With HSE06-D3(BJ)//r2SCAN+rVV10 with a ωB97M-V cluster correction, we obtain for the etch step (*O)3Si(CH3) + HF(g) + H2O(g) → (*O)2SiF(CH3) + *OH + H2O(g) (HF breaking the Si-O back bond, with H2O as the proton's relay) on (101)-oriented α-cristobalite SiO2 with 4.9 single surface silanol groups per square nanometer (simulation cell of 1.63 nm²) (remark: not checked against measurements) a ΔE_ads of the co-adsorbed reactant pair (negative if favorable) of -1.26 eV, a ΔE (separated reactants → separated products) of 0.66 eV and an energy of reaction from infinitely separated reactants to surface-bound products prior to desorption of 0.25 eV.